Simulation summary

Task: estimate the DFT-PBEsol result for Ga<sub>2</sub>AsCl in Pmn2<sub>1</sub> ((001) plane strained biaxially by +2%, remaining dimensions unchanged).
Answer: theoretical energy band gap 0.6 eV

Task: estimate the DFT-PBEsol result for ScAu<sub>2</sub> in P6/mmm (pressurized to 3 GPa).
Answer: theoretical energy band gap 0.0 eV

Q: What does HSE06@PBE give for CsRbI8 in Pc?
A: The theoretical energy band gap is 2.6 eV.

Q: What does DFT-PBEsol give for AgInV<sub>2</sub>O<sub>6</sub> in P4/mmm (pressurized to 16 GPa)?
A: The theoretical energy band gap is 0.0 eV.

Q: What does DFT-HSE06 give for zirconium(IV) silicate (ZrSiO<sub>4</sub>) in F-43m?
A: The theoretical energy band gap is 6.5 eV.
Measurements on ZrSiO4 (amorphous) find a band gap of 6.0 eV.

Q: What does vdW-DF-cx give for Sn<sub>2</sub>BiTaO<sub>6</sub> in R-3 (using the Pb<sub>2</sub>BiTaO<sub>6</sub> cell parameters)?
A: The theoretical energy band gap is 1.9 eV.

Task: estimate the PBE0@PBE result for caesium bromide (CsBr) in Pm-3m (using the CsI cell parameters).
Answer: theoretical energy band gap 5.5 eV
When unstrained CsBr (CsCl type, Pm-3m) is measured, the band gap is 7.3 eV (mostly low-temperature values).

Q: What does DFT-PBEsol give for SnSiO4 in P21 (-0.5% biaxial strain in the (010) plane)?
A: The theoretical energy band gap is 2.4 eV.

Task: estimate the DFT-PBE result for Ti<sub>8</sub>Al<sub>4</sub>CN<sub>3</sub> in P2/m (biaxial ε<sub>∥</sub> = +2%, (001) plane).
Answer: theoretical energy band gap 0.0 eV

Q: What does DFT-PBE give for LiGaF4 in R-3m?
A: The theoretical energy band gap is 4.3 eV.

Q: What does LAK give for WV7CN5 in Amm2?
A: The theoretical energy band gap is 0.0 eV.

Task: estimate the PBE0 result for Ag<sub>3</sub>AsSe<sub>3</sub> in R3c (biaxial ε<sub>∥</sub> = +1.5%, (0001) plane) (remark: doubtful: the k-points may have missed a band edge, or a crossing of bands).
Answer: theoretical energy band gap 2.0 eV